| formula | case | functional | remark | result |
|---|---|---|---|---|
| methylated amorphous SiO2 (a model of SiOCH), with 2.8 Si-CH3 and 1.4 OH per nm² | reaction O-H* + Ru(EtCp)(NC4H4) → O-Ru(NC4H4)* + EtCpH (Ru(EtCp)(NC4H4) = (ethylcyclopentadienyl)(pyrrolyl)ruthenium), 1.45 nm² cell | r²SCAN+rVV10 | one patch of a glass that a learned potential made; the slab may have a lower form | d$_{TS}$(H–C) of the bond formed in the reaction 1.15 Å; d$_{TS}$(Ru–O) of the bond formed in the reaction 2.79 Å; d$_{TS}$(O–H) of the bond cleaved in the reaction 1.78 Å; lower bound on the imaginary frequency of the transition state 258 cm-1 |
| AlN(10$\bar{1}$0) with NH$_{2}$ on every surface Al and H on every surface N, one per atom | reaction N-AlMe2* + H → N-AlMe* + CH4 (ligand's removal by a hydrogen atom; following N-H* + AlMe3 → N-AlMe2* + CH4; the grafted Al is bonded to one N and one NH2 of the surface), 0.93 nm² cell | r²SCAN+rVV10 | - | d(H–C) at the TS (bond formed) 1.53 Å; TS bond length of the Al–C bond that is cleaved 2.29 Å; lower bound on the imaginary frequency of the transition state 1163 cm-1 |
| amorphous Si3N4 with 4.3 NH2 and 4.3 NH per nm² | reaction N-H* + BuCHCH2 → N-(BuCHCH2·H)* (BuCHCH2 = 1-hexene), 1.16 nm² cell | r²SCAN+rVV10 | one patch of a glass that a learned potential made; the slab has a lower form | d$_{TS}$(H–C) of the bond formed in the reaction 1.43 Å; d$_{TS}$(C–N) of the bond formed in the reaction 1.91 Å; d$_{TS}$(N–H) of the bond cleaved in the reaction 1.28 Å; lower bound on the imaginary frequency of the transition state 1240 cm-1; ZPE(TS) − ZPE(separated reactants) -0.03 eV |
| hydroxylated α-Al2O3(0001), with 15.3 bridging OH per nm² | reaction O-AlMeCl* + H2O → O-AlCl(OH)* + CH4 (co-reactant's ligand exchange; following O-H* + AlMe2Cl → O-AlMeCl* + CH4; the grafted Al is bonded to one O and two OH of the surface), 1.37 nm² cell | r²SCAN+rVV10 | - | d(H–C) at the TS (bond formed) 1.54 Å; d(Al–O) at the TS (bond formed) 2.09 Å; TS bond length of the O–H bond that is cleaved 1.11 Å; TS bond length of the Al–C bond that is cleaved 2.26 Å; lower bound on the imaginary frequency of the transition state 599 cm-1 |